Simulation summary

We ran r2SCAN+U on cubic Rb<sub>2</sub>ZnMnF<sub>6</sub> (No. 225) and found that its magnetic moment per atom is 0.0 Bohr magnetons per atom.
We ran r2SCAN+U on monoclinic Na<sub>3</sub>InCr<sub>2</sub>O<sub>6</sub> (No. 12) and found that its magnetic moment per atom is 0.5 Bohr magnetons per atom.
When tetragonal Cs<sub>3</sub>Cu<sub>2</sub>F<sub>7</sub> (No. 139) is calculated with r²SCAN, the magnetic moment per atom is 0.0 Bohr magnetons per atom.
We ran r2SCAN+rVV10 on monoclinic Rb<sub>2</sub>MoSe<sub>3</sub> (No. 12) and found that its magnetic moment per atom is 0.0 Bohr magnetons per atom.
We ran r2SCAN+U on tetragonal ordered Sr<sub>0.75</sub>Ca<sub>0.25</sub>FeO<sub>3</sub> (No. 123) and found that its magnetic moment per atom is 0.8 Bohr magnetons per atom.
When rhombohedral Li<sub>6</sub>AgF<sub>12</sub> (No. 148) is calculated with r²SCAN, the magnetic moment per atom is 0.1 Bohr magnetons per atom.
We ran r2SCAN+U on Ag<sub>2</sub>CoGaF<sub>7</sub> weberite and found that its magnetic moment per atom is 0.0 Bohr magnetons per atom.
When Bi1 Cr1 O6 U1 (P-31c, #163) is calculated with r2SCAN+U, the magnetic moment per atom is 0.0 Bohr magnetons per atom.
When ScMnRuH6 (F-43m) is calculated with r²SCAN, the magnetic moment per atom is 0.4 Bohr magnetons per atom.
We ran r2SCAN+U on orthorhombic YW<sub>4</sub>O<sub>12</sub> (No. 69) and found that its magnetic moment per atom is 0.0 Bohr magnetons per atom.
We ran r²SCAN on K2Cu3Ge5O14 (P-1) and found that its magnetic moment per atom is 0.0 Bohr magnetons per atom.
When orthorhombic K<sub>2</sub>InCrF<sub>6</sub> (No. 59) is calculated with r2SCAN+U, the magnetic moment per atom is 0.3 Bohr magnetons per atom.